Simulation summary

| crystal | space group | case | theory | V/N [Å3/atom] |
|---|---|---|---|---|
| In3P2As | P3m1 | P3m1 order with 17% unlike pairs | GFN1-xTB (tight binding) | 27.1 |